First-principles data

a-In–Ga–Zn–O with cation ratio In:Ga:Zn = 2:1:2, nearest metal to an H on metal at interstitial H (charge -1)
functional: HSE06 on r2SCAN geometries
remark: such values missed their lab check, which had only other elements; a learned potential made the glass; some sites aren't minima in HSE06; some sites include a lasting rearrangement of the glass; most sites probably have a lower form
absolute value of C_Q(¹¹⁵In), averaged over 7 In-occupied sites: 223 MHz
¹¹⁵In C_Q magnitude (min. of 7 In sites): 124 MHz
max. absolute ¹¹⁵In QCC (C_Q, 7 In sites): 350 MHz
variability (1 SD) in the magnitude of the ¹¹⁵In QCC (C_Q) across 7 In-occupied sites: 77 MHz
mean abs(C_Q) of ¹¹⁵In over 3 sites coordinated by 4 O and 1 H: 236 MHz
mean abs(C_Q) of ¹¹⁵In over 3 sites coordinated by 5 O and 1 H: 230 MHz

calcium difluoride (#225), V_Ca center, overall spin moment 0 μB when the defect charge is 0, 1 μB when it is -1
functional: DFT-r2SCAN
remark: one vibration describes it poorly; such values missed their lab check
energy of the effective phonon mode at charge 0, 1D configuration coordinate for the 0/-1 transition: 34 meV
Huang-Rhys parameter for charge state -1, from the relaxed geometry of charge state 0: 130
energy of the effective phonon mode at charge -1, 1D configuration coordinate for the 0/-1 transition: 30 meV

BiSbTe3 (P2/m), Nb on Sb's site, an ordered alloy
functional: r2SCAN+rVV10
dNN(Nb–Te) at q = +2: 2.78 Å
displacement of Nb from the lattice site in charge state +2: 0.09 Å
dNN(Nb–Te) at q = +1: 2.84 Å
displacement of Nb from the lattice site in charge state +1: 0.10 Å
dNN(Nb–Te) at q = 0: 2.86 Å
displacement of Nb from the lattice site in charge state 0: 0.09 Å

(101) surface of α-cristobalite SiO₂ with 4.9 Q³ silanols/nm², band of the Si-O stretch of OH bonded to Si (2 modes per cell) at the reacting site after the step O-HfI3* + NH3 → O-HfI2(NH2)* + HI (earlier: HfI4 binds at O-H and loses I as HI), cell covering 1.6 square nanometres
functional: r2SCAN+rVV10
remark: such values missed their lab check in r2SCAN+rVV10; the product may have lower forms
position of the band's lowest-lying mode in the harmonic approximation: 969 cm^-1
highest harmonic normal-mode frequency within the band: 981 cm^-1

hydroxylated rutile SnO2(110), with 4.7 terminal OH and 4.7 bridging OH per nm², ordered monolayer of the aminosilane C14H16F17NSi (O-H* + R-SiMe2(NMe2) → O-SiMe2R* + HNMe2, R = 1H,1H,2H,2H-perfluorodecyl), packing density 2.33 molecules/nm², 1 per supercell
functional: rev-vdW-DF2
remark: not checked against measurements; sensitive to the slab's thickness
per-molecule reaction energy ΔEr (from the uncoated surface and gaseous reactant, ΔEr < 0 favorable): -1.28 eV
grafting energy per unit area from the vapour onto the ungrafted surface (negative = favourable): -3.0 eV/nm²

hafnium(IV) oxide (#29), Kᵢ center
functional: DFT-r2SCAN
remark: this charge state isn't settled
QTAIM charge of the K atom with the defect in the -5 charge state: 0.67 e

O vacancy with added NH near the interface of HfO2/SiO2 on Si(001) (model 2), d = 0.0 Å into Si, interface 1: upper Si(001)/SiO₂
functional: DFT-r2SCAN
remark: one site in one model; not checked against measurements
binding energy (positive if bound) relative to a free NH radical, charge 0 before and after: 5.65 eV
Eb (positive = bound) vs. free NH radical, EF = E_VBM of Si: 5.65 eV
E_bind (gas-phase NH radical reference, >0 = bound), EF at midgap of Si: 5.65 eV
binding energy of NH relative to the free radical (positive = bound), Fermi energy at the Si conduction band edge: 5.65 eV

Os₂Al₃ (#139), unsupported 1.1-nm-thick nanosheet with (110) faces, made, 5-atomic-layer film with current flowing along [11̄0] at 300 K
functional: PBEsol + non-self-consistent spin-orbit coupling on rescaled r2SCAN geometries
remark: not checked against measurements
ballistic conductance normalised to width: 7.12 G₀/nm
specific ballistic conductance Gb/A: 0.503 ×10¹⁵ S/m²
area-normalized ballistic conductance relative to bulk: 0.907
fraction of bulk conductivity at the same constant scattering time: 0.478

interstitial H near the interface of SiO2 on 4H-SiC(11-20), 0.1 Å into the amorphous SiO2 from interface 1, bonded to 1 C at charge +1, bonded to 2 Si at charge -1
functional: HISS
remark: one site in one model; the same calculation in HSE06 missed its lab check
defect level (+1/0) above EV of 4H-SiC: 2.22 eV

Pt3 cluster adsorbed on clean RuO₂(110), unreacted with the surface
functional: RPBE
remark: the same calculation in r2SCAN+rVV10 missed its lab check; the slab's magnetism may be an artefact
ΔE(upright or heaped − flat-lying): 0.02 eV

Si-Ge bond breaking by F⁻(aq) in SiGe modeled as a SiH₂(GeH₃)-GeH₃ cluster, plus 4 explicit H2O, etchant conc. 1 M, proceeding associatively
functional: ωB97M-V/SMD//B3LYP-D4
remark: this method missed its lab check; ωB97M-V's barriers for Ge and SiGe are far above those from measured etch rates
free energy of activation ΔG_act (25 °C, max. rise from reactants or any prior minimum): 78.1 kJ mol⁻¹
log10(k_Eyring/s⁻¹) per bond at 25 °C with 1 mol/L etchant: -0.9
log_10 of the per-bond second-order Eyring rate constant (M⁻¹ s⁻¹) at 25 °C in the dilute limit: -0.9

gas-phase ligand exchange NbH3Cp2 + AlCl3 → NbH2Cp2Cl + AlHCl2
functional: transition-state theory with Eckart tunneling on PBE0-D3(BJ)//ωB97X-D3(BJ)
remark: not checked against measurements; overstated, as the saddle lies below the reactants; the pair may be trapped as a complex
log10 of the high-pressure-limit rate constant (cm³ molecule⁻¹ s⁻¹) at 100 °C: -18.3
log10 of the high-pressure-limit rate constant (cm³ molecule⁻¹ s⁻¹) at 200 °C: -16.3
log10 of the high-pressure-limit rate constant (cm³ molecule⁻¹ s⁻¹) at 300 °C: -15.1
log10 of the high-pressure-limit rate constant (cm³ molecule⁻¹ s⁻¹) at 400 °C: -14.7